DFT results

triclinic Sn2S3Se (space group P-1), under biaxial strain of -2.4% in the (001) plane by r2SCAN+D3(BJ) → maximum distance from Se to its first-shell neighbors 2.696 Å, εzz (z normal to the (001) plane) 1.136 %
monoclinic Zr3S3Se2Te (space group Cm), under biaxial strain of -3% in the (001) plane by r2SCAN+D3(BJ) → maximum distance from Se to its first-shell neighbors 2.693 Å, εzz (z normal to the (001) plane) 1.610 %
monoclinic TiZrSe2S2 (space group P2/m), under biaxial strain of -0.75% in the (100) plane by HSE06+D3 → maximum distance from Se to its first-shell neighbors 2.654 Å, εzz (z normal to the (100) plane) 0.330 %
HfSSe (space group C2/m), at 1.5 GPa by r2SCAN+D3(BJ) → maximum distance from Se to its first-shell neighbors 2.657 Å, relative change in volume ΔV/V0 -4.106 %
monoclinic HgAg2SiSe3Te (space group Cm), under biaxial strain of -1.5% in the (010) plane by HSE06 → maximum distance from Se to its first-shell neighbors 2.794 Å, εzz (z normal to the (010) plane) 1.657 %
monoclinic Sc4PSeS2 (space group P2/m), under biaxial strain of +1% in the (100) plane by r²SCAN → maximum distance from Se to its first-shell neighbors 2.753 Å, εzz (z normal to the (100) plane) -0.844 %
monoclinic SnAg2SbSe4 (space group P2/m), under biaxial strain of -3.6% in the (001) plane by r²SCAN → maximum distance from Se to its first-shell neighbors 2.875 Å, εzz (z normal to the (001) plane) 3.974 %
triclinic C18H14O2Se2 (space group P-1), under 4 GPa pressure by r2SCAN+D3(BJ) → maximum distance from Se to its first-shell neighbors 1.868 Å, relative change in volume ΔV/V0 -16.64 %
BiTeSe3 (space group P21/m), at 2 GPa by r²SCAN → maximum distance from Se to its first-shell neighbors 3.207 Å, relative change in volume ΔV/V0 -7.406 %
orthorhombic SnGe3Se3Te (space group Amm2) by HSE06 → maximum distance from Se to its first-shell neighbors 3.383 Å
orthorhombic Ga2CaSe2Te2 (space group Cccm), under biaxial strain of +3.6% in the (001) plane by HSE06 → maximum distance from Se to its first-shell neighbors 2.462 Å, εzz (z normal to the (001) plane) -1.754 %
monoclinic Pd8TeSe (space group C2), under biaxial strain of -1% in the (001) plane by r²SCAN → maximum distance from Se to its first-shell neighbors 2.720 Å, εzz (z normal to the (001) plane) 1.853 %
monoclinic FeSeO (space group P21/c), under biaxial strain of +2.4% in the (100) plane by HSE06 → maximum distance from Se to its first-shell neighbors 2.366 Å, εzz (z normal to the (100) plane) -0.886 %
orthorhombic IrSeBr (space group Pmmn), under 3 GPa pressure by r2SCAN+D3(BJ) → maximum distance from Se to its first-shell neighbors 2.481 Å, relative change in volume ΔV/V0 -7.321 %
orthorhombic Pb3Mg2S3Se2 (space group Imm2), under 4 GPa pressure by HSE06 → maximum distance from Se to its first-shell neighbors 2.934 Å, relative change in volume ΔV/V0 -6.074 %
monoclinic Se (selenium) (space group C2/c), under biaxial strain of -0.5% in the (001) plane by r2SCAN+D3(BJ) → maximum distance from Se to its first-shell neighbors 2.367 Å, εzz (z normal to the (001) plane) 0.354 %
Hf5ZrSe8 (space group P1), +0.5% uniaxial strain along [001] by r²SCAN → maximum distance from Se to its first-shell neighbors 2.919 Å, ⟨ε⊥⟩ -0.177 %
orthorhombic Au2RbPSe4 (space group I222), under biaxial strain of +2.25% in the (001) plane by HSE06 (remark: doubtful: two programs disagree under PBEsol) → maximum distance from Se to its first-shell neighbors 2.449 Å
Se2S (space group P21), -2.4% biaxial strain in the (001) plane by HSE06+D3 → maximum distance from Se to its first-shell neighbors 2.350 Å, εzz (z normal to the (001) plane) 0.305 %
monoclinic SnPb7S6Se2 (space group C2/m), under biaxial strain of -1.5% in the (100) plane by HSE06 → maximum distance from Se to its first-shell neighbors 3.056 Å, εzz (z normal to the (100) plane) 1.481 %
alpha-Bi2SeO5, under biaxial strain of +1.5% in the (010) plane by r2SCAN+D3(BJ) → maximum distance from Se to its first-shell neighbors 1.721 Å, εzz (z normal to the (010) plane) -1.053 %
orthorhombic germanium selenide, under biaxial strain of +1.5% in the (001) plane by r2SCAN+rVV10 → maximum distance from Se to its first-shell neighbors 2.577 Å, εzz (z normal to the (001) plane) -1.783 %
monoclinic Sn2Pb4ZnMgSe4S4 (space group Pm), under 4 GPa pressure by GGA-PBEsol → maximum distance from Se to its first-shell neighbors 3.026 Å, relative change in volume ΔV/V0 -6.942 %
Cu3AsS2Se2 (space group Fmm2) by r²SCAN → maximum distance from Se to its first-shell neighbors 2.418 Å